First-principles data

PBE predicts that Mg3BiPAs2 [P-6m2, No. 187] has an energy of formation of -0.19 eV/atom.
PBEsol predicts that GeSi7 [Cm] (started as Cm) has an energy of formation of 0.01 eV/atom.
SevenNet-0+D3(BJ) (machine-learned potential) gives K2CaH2Br2 [P4/mmm, No. 123] an energy of formation of -1.29 eV/atom.
PBE+D3(BJ) gives AgLiSb2F12 [R-3m] (remark: doubtful: it includes the strain energy of another functional's geometry) an energy of formation of -2.11 eV/atom.
MS2 gives KGaCuAs2 [P-4m2, No. 115] (remark: doubtful: it includes the strain energy of another functional's geometry) an energy of formation of -0.21 eV/atom.
r2SCAN gives LaIrGe [I41md] an energy of formation of -0.94 eV/atom.
PBE predicts that WGeSi [Cmcm, No. 63] has an energy of formation of -0.11 eV/atom.
MACE-MPA-0 (machine-learned potential) predicts that AuNi2Sn [Amm2, No. 38] has an energy of formation of -0.04 eV/atom.